DFT results

scalar-relativistic ωB97M-V gives an isolated system of one neutral gallium atom and one neutral osmium atom (lowest-energy state found, zero impact parameter, as a function of c.m. collision energy) (remark: not checked against measurements; lacks spin-orbit coupling, which matters here) a distance of closest approach (at 1 eV) of 1.875 Å, a distance of closest approach (at 3 eV) of 1.766 Å, a distance of closest approach (at 10 eV) of 1.603 Å, a distance of closest approach (at 30 eV) of 1.386 Å and a distance of closest approach (at 100 eV) of 1.118 Å. r²SCAN-D4//ωB97X-D3(BJ) gives the product complex of the gas-phase reaction Hf(N(CH3)2)3Cp + Si(NH2)4 → Hf(NHSi(NH2)3)(N(CH3)2)2Cp + HN(CH3)2 (singlet; second reactant: a molecular model of an amino group; surface modeled: silicon nitride) (remark: not checked against measurements) an enthalpy at 298 K relative to the separated reactants of -53.2 kJ/mol. r2SCAN meta-GGA gives amorphous TaC (a-TaC) (without spin polarization) (remark: a learned potential made the glass) a mean Bader charge of C of -1.66 e and a mean Bader charge of Ta of 1.66 e. r²SCAN+rVV10 with HSE06 band edges gives erbium at the tungsten position in 2H-tungsten(IV) selenide (remark: the carriers may be the host's own; this method missed its lab check on levels) a zero phonon line (electron capture at charge 0) of 1.07 eV, a relaxation energy (electron capture at charge 0) of 0.04 eV and an emission width at 300 K (electron capture at charge 0) of 0.10 eV. DFT (PBEsol) gives Ga-substituted polar orthorhombic Hf0.5Zr0.5O2 with Ga on 6.25% of cation sites and 1.56% of the O sites vacant to compensate it (in-plane cell vectors of the polar phase's (001) plane scaled by -3% biaxial strain, own orientation of lowest energy, one special quasi-random Hf15Zr15Ga2O63 cell) (remark: not checked against measurements) a theoretical band gap (counting any defect levels) of 3.57 eV. r²SCAN + Boltzmann transport gives B2 PdAl (remark: this method missed its lab check) a phonon-limited resistivity at 295 K of 7.24 μΩ cm, a phonon-limited resistivity at 373 K of 9.29 μΩ cm and a phonon-limited resistivity at 673 K of 17.0 μΩ cm. ωB97M-V//ωB97X-D3(BJ) predicts that the gas-phase dissociative electron attachment e⁻ + Pd(allyl)(NH2) → Pd(NH2)⁻ + allyl (remark: not checked against measurements) has a thermochemical threshold energy at 0 K of 1.49 eV. r2SCAN meta-GGA predicts that Cu self-diffusion along the coincidence interface of Cu(111) with O-terminated α-quartz SiO2(0001) (matched at 4:1 surface cells, rotated by 0°, SiO2 strained by 2.8% and 2.8%) (remark: this method missed its lab check; an idealized interface; may depend on the cell's width) has an activation energy including any defect formation (along [-101]) of 0.97 eV, an activation energy including any defect formation (along [1-21]) of 0.97 eV and an activation energy in the easiest direction minus the bulk's of -0.99 eV. TASK gives interstitial H near the interface of fully strained Si0.75Ge0.25 on Si(001) (1.3 Å on the Si side of interface 1, coordinated by 2 Si at charge +1 and by 1 Si at charge -1) (remark: one site in one model; shallow levels aren't counted) a stable charge with the Fermi level at the VBM of Si0.75Ge0.25 of 1 e and a stable charge with the Fermi level at the CBM of Si0.75Ge0.25 of -1 e. r²SCAN+rVV10 gives one NH3 molecule in amorphous BN with sp² bonding (at one cell's bottleneck, in a ring of 7 B and 7 N atoms, centred 1.29 Å from the nearest atom of the undisturbed glass, closest contact N to B 1.45 Å) (remark: the glass is a bond-switching model; bonds of the glass change; for the intact gas, which may also react with the glass; a lower path may be missing) a length of the hop over the barrier of 2.8 Å, a largest net move of an atom of the glass in the hop over the barrier of 1.5 Å, a barrier of that single hop from its shallower side (at coarser settings) of 1.53 eV and a barrier of that single hop from its deeper side (at coarser settings) of 2.07 eV. RPBE//r²SCAN+rVV10 predicts that the ligand transfer F* + GaCl3 → Cl* + GaFCl2, which hands Cl to a top Ga atom (originally bonded to 3 F and 2 O) on fluorinated β-phase Ga2O3(010) with 11.6 F per square nanometre (in-plane supercell area: 1.37 nm2) (remark: r2SCAN+rVV10 missed its lab check on barriers; a higher saddle may lie on the way; a lower path may exist; the ligand ends on another atom; the surface is metastable, as it has a lower form) has an overall barrier (largest rise from any state to a later one, desorption included) of 0.81 eV. r²SCAN+rVV10//PBE0-D3(BJ) predicts that the gas-phase reaction Co(CH2CHCH2)(CO)3 → Co(CH2CHCH2)(CO)2 + CO (remark: the same calculation in ωB97M-V missed its lab check) has a reaction enthalpy at 298 K of 134.1 kJ/mol. PW6B95-D3(BJ)//ωB97X-D3(BJ) predicts that the gas-phase oxidative addition Ru(dmbd)(CO)2 + SiH4 → RuH(SiH3)(dmbd)(CO)2 (dmbd: 2,3-dimethylbutadiene) (remark: the same calculation in ωB97M-V missed its lab check on transition metals' reaction enthalpies; the bond is only partly broken in the product) has a reaction enthalpy at 298 K of -101.8 kJ/mol. r²SCAN+rVV10 predicts that the reaction O-H* + Hf(NMe2)4 → O-Hf(NMe2)3* + HNMe2 (first ligand exchange) on m-ZrO2(001) surface hydroxylated with 7.5 bridge-bonded OH per nm² (1.07 nm² simulation cell) has a length of the new Hf-O bond in the product of 2.22 Å. r²SCAN+rVV10 predicts that WCl5 adsorbed on the hydroxylated (10-10) surface of wurtzite ZnO carrying 3.0 terminal OH, 3.0 bridging OH and 3.0 H2O per nm² (coverage 0.75 × 10¹⁴ cm⁻², molecular state) (remark: a bond of the surface opens) has a deformation energy of the surface of 3.53 eV, a deformation energy of the adsorbate of 1.76 eV, an interaction energy of the deformed adsorbate and surface of -8.34 eV, a nonlocal dispersion term of the adsorption energy of -0.58 eV, a zero-point energy change on adsorption of 0.02 eV and a highest harmonic wavenumber of the adsorbate of 391 cm-1. r²SCAN+rVV10 predicts that gadolinium-doped wurtzite AlN (16.7% of cation sites) ((0001) layer biaxially strained by -3%, one Al40Gd8N48 quasirandom cell, no configurational averaging) has a mean Born effective charge of Al (perpendicular to c) of 2.58 e, a mean Born effective charge of Al (along c) of 2.70 e, a mean Born effective charge of Gd (perpendicular to c) of 3.28 e, a mean Born effective charge of Gd (along c) of 3.40 e, a mean Born effective charge of N (perpendicular to c) of -2.70 e and a mean Born effective charge of N (along c) of -2.81 e. ωB97M-V/SMD//B3LYP-D4 with no outer waters predicts that the [Ru(C3H4N2)(OH)(H2O)4]⁺ cation in water (octahedral, singlet, ligand bound by 1 ring N, protonated at ring N; ligand, in any protonation state: imidazole) has a HOMO energy of -7.421 eV, a LUMO energy (may be a diffuse state) of 0.553 eV, a continuum solvation energy of -325.4 kJ/mol and a dipole moment (about the center of mass) of 9.45 D. r²SCAN+rVV10 predicts that indium-doped wurtzite AlN (8.33% of cation sites) ((0001) layer biaxially strained by 0%, one Al44In4N48 quasirandom cell, no configurational averaging) has a mean Bader charge of Al of 2.50 e, a mean Bader charge of In of 1.55 e and a mean Bader charge of N of -2.42 e. r2SCAN meta-GGA predicts that an In atom (bonded to 6 O; 3.15 Å from the defect) at an O vacancy holding two H (charge 0; as two H on metals; the missing O was bonded to 2 In, 1 Ga and 1 Zn; nearest metals Ga at 2.2 Å, Zn at 2.2 Å, In at 2.2 Å, In at 2.3 Å and In at 3.6 Å) in amorphous InGaZnO_x (In/Ga/Zn molar ratio 10/1/1) (remark: not checked against measurements; a learned potential made the glass; with the core hole its sign may differ) has an initial-state In 1s binding-energy shift (relative to its element's mean in the defect-free film) of -0.04 eV and an initial-state In 1s binding-energy shift (relative to the same atom without the defect) of 0.02 eV. HSE06 on r²SCAN geometries gives an O atom (bonded to 2 In and 2 Zn; 3.82 Å from the defect) at an O vacancy holding one H (charge +1; as H on metal; the missing O was bonded to 1 In and 3 Zn; nearest metals Zn at 1.7 Å, In at 2.2 Å, Zn at 2.4 Å, Zn at 2.5 Å and In at 3.3 Å) in amorphous In-Zn oxide (In:Zn = 1:1) (remark: such values missed their lab check; a learned potential made the glass) a quadrupole coupling C_Q of ¹⁷O of 3.65 MHz. r2SCAN meta-GGA predicts that a Ga atom (bonded to 6 O; 3.69 Å from the defect) at interstitial H (charge +1; as a hydroxyl; nearest metals Ga at 2.5 Å, Ga at 2.6 Å, Ga at 2.6 Å, In at 2.8 Å and In at 2.9 Å) in amorphous In-Ga oxide (In:Ga = 2:1) (remark: such values missed their lab check; a learned potential made the glass) has a quadrupole coupling C_Q of ⁷¹Ga of 23.9 MHz and a field-gradient asymmetry η of 0.54. rev-vdW-DF2 predicts that CpH* on Mo(111) has a zero-point energy change on adsorption of -0.04 eV, a net Bader charge on the adsorbate of -0.87 e, a work function change on adsorption (one adsorbate per 1.2 nm²) of -0.38 eV and a highest harmonic wavenumber of the adsorbate of 3096 cm-1. HSE06 on r²SCAN geometries gives an O atom (bonded to 2 In and 1 Ga at 1.83 to 2.18 Å) in In-Ga-O in the amorphous phase (In:Ga at. ratio 3:1) (pristine structure from quench run 3) (remark: such values missed their lab check; a learned potential made the glass) a quadrupole coupling C_Q of ¹⁷O of 6.48 MHz. LAK gives PdTl2 [I4/mcm] (r2SCAN-relaxed structure) a mean Fermi velocity of 8.04 ×10⁵ m/s.